A Zn atom (bonded to 5 O; to 4 O without the defect; 3.79 Å from the defect) at an O vacancy with one H 2.7 Å away (charge -1; as H on metal; the missing O was bonded to 1 In, 1 Ga and 1 Zn; the metals nearest to the vacant site are Zn at 1.8 Å, In at 1.8 Å, In at 2.8 Å, In at 2.9 Å and Ga at 3.1 Å) in amorphous In-Ga-Zn oxide (In:Ga:Zn = 4:2:3) was studied in r²SCAN (remark: not checked against measurements; a learned potential made the glass; metals trap two of the electrons, and in HSE06 such forms are almost never as stable as charge +1; without the cell's charged background, about 0.2 eV higher per unit of positive charge; with the core hole its sign may differ), where its Zn 1s binding energy shift in the initial-state approximation, relative to the Zn mean in the pristine film equals -0.14 eV and its initial-state contribution to the Zn 1s binding energy shift, referenced to the same atom with no defect present equals -0.45 eV. A Zn atom (with a share of the trapped electrons; neighbours O at 1.90 and 2.05 Å; nearest metal Zn at 2.39 Å; 1.72 Å from the defect) at an O vacancy (charge 0; the missing O was bonded to 1 In and 3 Zn; nearest metals Zn at 1.7 Å, Zn at 1.8 Å, In at 2.2 Å, Zn at 2.7 Å and In at 3.0 Å) in amorphous indium zinc oxide with an atomic In:Zn ratio of 1:2 was studied in r²SCAN (remark: not checked against measurements; a learned potential made the glass; it may ionize in a larger cell; includes a lasting rearrangement of the glass; with the core hole its sign may differ), where its Zn 1s binding energy shift in the initial-state approximation, relative to the Zn mean in the pristine film equals 1.17 eV and its initial-state contribution to the Zn 1s binding energy shift, referenced to the same atom with no defect present equals 0.95 eV. Within r²SCAN, a Zn atom (bonded to 3 O and 1 H; to 4 O without the defect; 1.75 Å from the defect) at an O vacancy holding one H (charge +1; as H on metal; the missing O was bonded to 5 Zn; nearest metals Zn at 2.1 Å, Zn at 2.1 Å, Zn at 2.4 Å, Zn at 2.4 Å and Zn at 2.8 Å) in amorphous gallium zinc oxide with an atomic Ga:Zn ratio of 1:5 (remark: not checked against measurements; a learned potential made the glass; without the cell's charged background, about 0.2 eV higher per unit of positive charge; with the core hole its sign may differ) is found to have a Zn 1s binding energy shift in the initial-state approximation, relative to the Zn mean in the pristine film of 0.78 eV and an initial-state contribution to the Zn 1s binding energy shift, referenced to the same atom with no defect present of 0.37 eV. Within r²SCAN, a Zn atom (bonded to 4 O; 3.56 Å from the defect) at an O vacancy with one H 2.0 Å away (charge -1; as H on metal; the missing O was bonded to 1 In and 2 Ga; the metals nearest to the vacant site are In at 1.5 Å, Ga at 2.0 Å, Ga at 2.6 Å, Zn at 3.3 Å and Ga at 3.4 Å) in amorphous indium gallium zinc oxide with an atomic ratio of In:Ga:Zn = 2:3:1 (remark: not checked against measurements; a learned potential made the glass; it may ionize in a larger cell; metals trap two of the electrons, and in HSE06 such forms are almost never as stable as charge +1; without the cell's charged background, about 0.2 eV higher per unit of positive charge; with the core hole its sign may differ) is found to have a Zn 1s binding energy shift in the initial-state approximation, relative to the Zn mean in the pristine film of -0.12 eV and an initial-state contribution to the Zn 1s binding energy shift, referenced to the same atom with no defect present of -0.03 eV. A Zn atom (bonded to 3 O; to 4 O without the defect; 1.90 Å from the defect) at an O vacancy with one H 2.2 Å away (charge -1; as H on metal; the missing O was bonded to 4 Zn; the metals nearest to the vacant site are Zn at 1.6 Å, Zn at 1.6 Å, Zn at 1.9 Å, Zn at 2.3 Å and Zn at 3.4 Å) in amorphous indium zinc oxide with an atomic In:Zn ratio of 1:5 was studied in r²SCAN (remark: not checked against measurements; a learned potential made the glass; it may ionize in a larger cell; metals trap two of the electrons, and in HSE06 such forms are almost never as stable as charge +1; without the cell's charged background, about 0.2 eV higher per unit of positive charge; with the core hole its sign may differ), where its Zn 1s binding energy shift in the initial-state approximation, relative to the Zn mean in the pristine film equals 0.40 eV and its initial-state contribution to the Zn 1s binding energy shift, referenced to the same atom with no defect present equals 0.30 eV. A Zn atom (bonded to 5 O; to 4 O without the defect; 2.52 Å from the defect) at interstitial H (charge -1; as a hydroxyl; nearest metals Zn at 2.5 Å, Zn at 2.6 Å, Zn at 2.7 Å, Zn at 2.7 Å and Zn at 2.8 Å) in amorphous indium zinc oxide with an atomic In:Zn ratio of 1:3 was studied in r²SCAN (remark: not checked against measurements; a learned potential made the glass; it may ionize in a larger cell; metals trap two of the electrons, and in HSE06 such forms are almost never as stable as charge +1; includes a lasting rearrangement of the glass; without the cell's charged background, about 0.2 eV higher per unit of positive charge; with the core hole its sign may differ), where its Zn 1s binding energy shift in the initial-state approximation, relative to the Zn mean in the pristine film equals 0.34 eV and its initial-state contribution to the Zn 1s binding energy shift, referenced to the same atom with no defect present equals -0.19 eV. A Zn atom (bonded to 4 O; 2.28 Å from the defect) at interstitial H (charge +1; as a hydroxyl; nearest metals Zn at 2.3 Å, Ga at 2.4 Å, Zn at 2.8 Å, Ga at 3.0 Å and Ga at 3.1 Å) in amorphous gallium zinc oxide with an atomic Ga:Zn ratio of 2:1 was studied in r²SCAN (remark: not checked against measurements; a learned potential made the glass; without the cell's charged background, about 0.2 eV higher per unit of positive charge; with the core hole its sign may differ), where its Zn 1s binding energy shift in the initial-state approximation, relative to the Zn mean in the pristine film equals 0.36 eV and its initial-state contribution to the Zn 1s binding energy shift, referenced to the same atom with no defect present equals 0.23 eV. Within r²SCAN, a Zn atom (bonded to 4 O; 2.31 Å from the defect) at an O vacancy (charge +2; the missing O was bonded to 1 In, 1 Ga and 1 Zn; nearest metals In at 2.1 Å, Zn at 2.3 Å, Ga at 2.6 Å, Ga at 3.7 Å and Ga at 3.9 Å) in amorphous indium gallium zinc oxide with an atomic ratio of In:Ga:Zn = 1:2:1 (remark: not checked against measurements; a learned potential made the glass; without the cell's charged background, about 0.2 eV higher per unit of positive charge; with the core hole its sign may differ) is found to have a Zn 1s binding energy shift in the initial-state approximation, relative to the Zn mean in the pristine film of 0.33 eV and an initial-state contribution to the Zn 1s binding energy shift, referenced to the same atom with no defect present of 0.66 eV.